Computed values

Compound & Symmetry & Functional & Remark & Enthalpy of formation [eV/atom] \\
\hline
Ba2 Co1 F6 & I4/mmm & PBEsol & - & -3.15 \\
Mo1 Re1 Te4 & P21/m & r2SCAN+D3(BJ) & - & -0.14 \\
P6 Sr1 & Pm-3m & PBEsol & - & 0.45 \\
Ga3 Mn2 Zr1 & P4/mmm & PBEsol & - & -0.22 \\
S1 Se1 Te2 Zn4 & C2/m & PBEsol & - & -0.29 \\
Bi1 Li3 Te4 & I4/mmm & r²SCAN & - & -0.56 \\
C5 Si3 Ta1 W1 & P3m1 & HSE06 & doubtful: it includes the strain energy of another functional's geometry & 0.04 \\
Al4 As4 Ga1 Sb1 & I-4m2 & SCAN & - & -0.45 \\
C3H3IN2O3 & P21/m & LDA & doubtful: it includes the strain energy of another functional's geometry & -0.26 \\
Au1 Mg2 Pt9 & P4/mmm & r²SCAN & - & -0.41 \\
S1 Se2 Sn6 Te3 & C2/m & PET-MAD-S 1.6 (machine-learned potential) & - & -0.34 \\
CuAgB2Se4 & I-4 & PET-MAD-S 1.6 (machine-learned potential) & - & -0.15 \\
Au2Sn3Pb & P42/mcm & GAM & - & 0.03 \\
In2 Rh1 V5 & P-4m2 & PBEsol & - & -0.03 \\
Bi2 O8 Ta1 V1 & P2/c & PBEsol & - & -2.10 \\
Ag1 Zn5 & I4/mcm & PET-MAD-S 1.6 (machine-learned potential) & - & 0.08 \\